Calculated properties

formula  system  method  remark  center of gravity of the yttrium d level in the conduction band referenced to the valence band maximum [eV]  lower edge of the resonant Y d level in the CB with respect to the VBM [eV]  highest energy of the Y d manifold in the CB relative to the VB edge [eV]  proportion of states occupied in the conduction-band Y d level [%]  Y character of the Y d level in the conduction band [%]
InAs (F-43m) with Y on 1.56% of the In sites (2.8×10²⁰ cm⁻³)  periodic array of neutral dopants, at the undoped r2SCAN+rVV10 lattice, no spin-orbit coupling  r2SCAN meta-GGA  not checked against measurements  2.18  2.02  2.29  0.0  37